Simulation summary

- t-phase Hf0.5Zr0.5O2 (space group P42/nmc) with 3.12 cation% C, stress-free, one quasi-random Zr16Hf15CO64 cell: r2SCAN+rVV10 (remark: this method missed its lab check; the tetragonal cell is distorted, and is tetragonal only on average) total energy relative to the ferroelectric orthorhombic phase (Pca21) 38.8 meV per formula unit